{"compound": "O at the Σ27 (115)[1-10] symmetric tilt grain boundary in fcc Cu", "system": "most stable site, one solute atom per 1.00 nm²", "method": "r2SCAN meta-GGA", "distance from the O solute to the nearest Cu atom [Å]": 1.97, "net Bader charge of the O solute [e]": -1.14, "O solute Voronoi volume [Å^3]": 8.4}